DFT-LDA gives MnNi5 in Cmmm, no. 65 a magnetic moment of 0.9 Bohr magnetons per atom.